Compound	Space group	System	Functional	Remark	Result
LaPt4Ag	P-6m2, hexagonal	-	SG4	without LO-TO splitting	highest zone-center phonon 230 cm-1
SnGeSi	P3m1	+2% biaxial strain in the (0001) plane	DFT (r2SCAN)	-	volume 26.5 Å³/atom
TiMoSe2Te2	P-6m2	-	rev-vdW-DF2	-	formation energy -0.57 eV/atom
SrPd2Ga	R-3m	-	hybrid DFT (HSE06)	-	density of states within about 0.2 eV of the Fermi level 0.384 states/eV per atom; mean Fermi velocity 7.165 10⁵ m/s
TiTaNb2	Pmmm, orthorhombic	-	DFT (r2SCAN)	-	density of states within about 0.2 eV of the Fermi level 1.561 states/eV per atom; mean Fermi velocity 4.080 10⁵ m/s; Drude plasma energy (mean over directions) 7.333 eV; resistivity times mean free path, ρλ (mean over directions) 4.683 10⁻¹⁶ Ω m²
Ag5Cu4	I4/mmm	-	r²SCAN+rVV10+SOC	-	density of states within about 0.2 eV of the Fermi level 0.270 states/eV per atom
MgZnBe2Se4	I-4, tetragonal	-	DFT (PBEsol)	-	static dielectric constant 8.7
Hf3TiRh4As4	P-43m, cubic	-	hybrid DFT (HSE06)	-	highest zone-centre vibration of the computed cell 261.9 cm⁻¹; energy of mixing from TiRhAs and HfRhAs in the F-43m structure 6.962 meV/atom
Ca4AsSbO	I4mm	+1.6% biaxial strain in the (100) plane	GW (G0W0 from PBE)	-	calculated band gap 2.20 eV
PbAl2S4	I422	-	hybrid DFT (HSE06)	without LO-TO splitting	highest zone-center phonon 514 cm-1
Ti3Nb2AlRu6	C2/m, monoclinic	-	DFT (r2SCAN)	-	density of states within about 0.4 eV of the Fermi level 0.417 states/eV per atom; highest zone-centre vibration of the computed cell 328.4 cm⁻¹; energy of mixing from TiNbRu2 and TiAlRu2 in the P4/mmm structure -70.69 meV/atom
HfZr2S4Se2	P-3m1, trigonal	-	rVV10	without LO-TO splitting	highest zone-center phonon 317 cm-1